Calculated properties

We ran r²SCAN+rVV10 on the HO₂Tl(011̄2) surface in #160 (remark: may be polar) and found that its E_surf is 0.8 J m⁻².